DFT results

Compound & Space group & Functional & Result \\
\hline
Ag4Au3Ga & Immm & r²SCAN & electrons per atom (filled shells, Ag 4d) 9.9; band centre from the Fermi level (filled shells, Ag 4d) -4.77 eV; electrons per atom (filled shells, Au 5d) 9.7; band centre from the Fermi level (filled shells, Au 5d) -4.53 eV; electrons per atom (filled shells, Ga 4s) 1.5; band centre from the Fermi level (filled shells, Ga 4s) -6.33 eV \\
ScFeF$_6$ & Fm$\bar{3}$m & r2SCAN+U & electrons per atom (filled shells, Fe 3d) 5.5; band centre from the valence band top (filled shells, Fe 3d) -4.58 eV; electrons per atom (filled shells, Sc 3d) 1.0; band centre from the valence band top (filled shells, Sc 3d) -2.24 eV; electrons per atom (filled shells, F 2p) 5.6; band centre from the valence band top (filled shells, F 2p) -1.58 eV \\
Mg10Zn3In3 & P-62m & r²SCAN & electrons per atom (filled shells, Zn 3d) 10; band centre from the Fermi level (filled shells, Zn 3d) -7.53 eV; electrons per atom (filled shells, In 5s) 1.7; band centre from the Fermi level (filled shells, In 5s) -5.93 eV; electrons per atom (filled shells, In 5p) 3.8; band centre from the Fermi level (filled shells, In 5p) -2.64 eV \\
CuPd$_3$La$_4$ & Pmm2 & r²SCAN & electrons per atom (filled shells, Cu 3d) 9.7; band centre from the Fermi level (filled shells, Cu 3d) -3.21 eV \\
C$_6$H$_6$KLiO$_7$ & P$\bar{1}$ & r2SCAN+rVV10 & electrons per atom (filled shells, O 2p) 4.8; band centre from the valence band top (filled shells, O 2p) -2.98 eV \\
Hf4C2SbS & P-6m2 & r²SCAN & electrons per atom (filled shells, Sb 5p) 3.5; band centre from the Fermi level (filled shells, Sb 5p) -3.66 eV; electrons per atom (filled shells, S 3p) 4.6; band centre from the Fermi level (filled shells, S 3p) -5.52 eV \\
Zn$_3$AgCu$_2$ & P4/mmm & r²SCAN & electrons per atom (filled shells, Cu 3d) 9.8; band centre from the Fermi level (filled shells, Cu 3d) -3.43 eV; electrons per atom (filled shells, Ag 4d) 9.9; band centre from the Fermi level (filled shells, Ag 4d) -5.40 eV; electrons per atom (filled shells, Zn 3d) 10; band centre from the Fermi level (filled shells, Zn 3d) -7.78 eV \\
Cd2AlTaO6 & P21/c & r²SCAN & electrons per atom (filled shells, O 2p) 5.1; band centre from the valence band top (filled shells, O 2p) -2.40 eV \\
HfBaSe$_3$ & Cmcm & r2SCAN+rVV10 & electrons per atom (filled shells, Ba 5p) 6.0; band centre from the valence band top (filled shells, Ba 5p) -12.87 eV; electrons per atom (filled shells, Hf 5d) 2.8; electrons per atom (filled shells, Se 4p) 4.9; band centre from the valence band top (filled shells, Se 4p) -2.26 eV \\
Zr2Rh2Sn & P4/mbm & r²SCAN & electrons per atom (filled shells, Sn 5p) 2.8; band centre from the Fermi level (filled shells, Sn 5p) -3.25 eV \\
C$_{28}$H$_{37}$N$_3$O$_9$ & P1 & r2SCAN+rVV10 & electrons per atom (filled shells, N 2p) 3.9; band centre from the valence band top (filled shells, N 2p) -5.54 eV \\
C$_{10}$H$_{18}$MgN$_{12}$O$_6$ & P$\bar{1}$ & r2SCAN+rVV10 & electrons per atom (filled shells, H 1s) 0.5; band centre from the valence band top (filled shells, H 1s) -6.23 eV \\
Pd$_4$Zr$_3$Ge$_2$Si$_2$ & Immm & r²SCAN & electrons per atom (filled shells, Zr 4d) 3.0; band centre from the Fermi level (filled shells, Zr 4d) -2.66 eV; electrons per atom (filled shells, Pd 4d) 9.2; band centre from the Fermi level (filled shells, Pd 4d) -4.30 eV; electrons per atom (filled shells, Ge 4s) 1.3; band centre from the Fermi level (filled shells, Ge 4s) -9.54 eV \\
Ni$_2$WTi$_3$ & P4/mmm & r²SCAN & electrons per atom (filled shells, Ti 3d) 2.9; band centre from the Fermi level (filled shells, Ti 3d) -2.06 eV; electrons per atom (filled shells, W 5d) 5.2; band centre from the Fermi level (filled shells, W 5d) -2.02 eV; electrons per atom (filled shells, Ni 3d) 8.8; band centre from the Fermi level (filled shells, Ni 3d) -2.48 eV \\
Ru$_5$VSc$_2$Si$_2$ & P4/mbm & r²SCAN & electrons per atom (filled shells, Sc 3d) 1.8; band centre from the Fermi level (filled shells, Sc 3d) -2.07 eV; electrons per atom (filled shells, V 3d) 3.7; band centre from the Fermi level (filled shells, V 3d) -2.26 eV; electrons per atom (filled shells, Ru 4d) 7.5; band centre from the Fermi level (filled shells, Ru 4d) -2.51 eV \\
Rb2CoCl5 & P2/m & r2SCAN+U+rVV10 & electrons per atom (filled shells, Rb 4p) 6.0; band centre from the valence band top (filled shells, Rb 4p) -8.85 eV; electrons per atom (filled shells, Co 3d) 7.2; band centre from the valence band top (filled shells, Co 3d) -3.33 eV; electrons per atom (filled shells, Cl 3p) 5.6; band centre from the valence band top (filled shells, Cl 3p) -1.63 eV \\
CuBiAgF$_6$ & C2/c & r2SCAN+U & electrons per atom (filled shells, Cu 3d) 9.1; band centre from the valence band top (filled shells, Cu 3d) -3.99 eV; electrons per atom (filled shells, F 2p) 5.7; band centre from the valence band top (filled shells, F 2p) -4.17 eV \\
Zr2Ti3Ru & R-3m & r²SCAN & electrons per atom (filled shells, Zr 4d) 3.2; band centre from the Fermi level (filled shells, Zr 4d) -1.24 eV; electrons per atom (filled shells, Ti 3d) 2.9; band centre from the Fermi level (filled shells, Ti 3d) -1.34 eV; electrons per atom (filled shells, Ru 4d) 7.4; band centre from the Fermi level (filled shells, Ru 4d) -2.58 eV \\
Yb$_2$C$_3$N$_6$ & R$\bar{3}$c & r²SCAN & electrons per atom (filled shells, Yb 5d) 1.2; band centre from the valence band top (filled shells, Yb 5d) -4.00 eV; electrons per atom (filled shells, Yb 4f) 13.1; band centre from the valence band top (filled shells, Yb 4f) -1.60 eV; electrons per atom (filled shells, C 2p) 1.9; band centre from the valence band top (filled shells, C 2p) -4.70 eV \\
C$_{13}$H$_{14}$ClN$_5$ & P$\bar{1}$ & r2SCAN+rVV10 & electrons per atom (filled shells, Cl 3p) 5.1; band centre from the valence band top (filled shells, Cl 3p) -4.08 eV \\
Cu3Fe4CmO12 & Im-3 & r2SCAN+U & electrons per atom (filled shells, Cu 3d) 9.1; band centre from the valence band top (filled shells, Cu 3d) -3.97 eV; electrons per atom (filled shells, Fe 3d) 5.6; band centre from the valence band top (filled shells, Fe 3d) -5.60 eV; electrons per atom (filled shells, Cm 6d) 1.1; band centre from the valence band top (filled shells, Cm 6d) -3.44 eV \\
GaMnCs$_2$S$_4$ & Fddd & r2SCAN+rVV10 & electrons per atom (filled shells, Cs 5p) 6.0; band centre from the valence band top (filled shells, Cs 5p) -8.18 eV; electrons per atom (filled shells, Mn 3d) 5.3; band centre from the valence band top (filled shells, Mn 3d) -2.79 eV; electrons per atom (filled shells, Ga 4s) 0.9; band centre from the valence band top (filled shells, Ga 4s) -8.10 eV \\
Co$_2$LiGe & Fm$\bar{3}$m & r²SCAN & electrons per atom (filled shells, Co 3d) 8.1; band centre from the Fermi level (filled shells, Co 3d) -1.51 eV; electrons per atom (filled shells, Ge 4s) 1.4; band centre from the Fermi level (filled shells, Ge 4s) -9.68 eV; electrons per atom (filled shells, Ge 4p) 3.3; band centre from the Fermi level (filled shells, Ge 4p) -4.04 eV \\
Sn$_3$GaNi$_4$Ca$_2$ & P$\bar{4}$m2 & r²SCAN & electrons per atom (filled shells, Ni 3d) 9.0; band centre from the Fermi level (filled shells, Ni 3d) -1.76 eV; electrons per atom (filled shells, Ga 4s) 1.4; band centre from the Fermi level (filled shells, Ga 4s) -6.35 eV; electrons per atom (filled shells, Ga 4p) 2.5; band centre from the Fermi level (filled shells, Ga 4p) -3.02 eV \\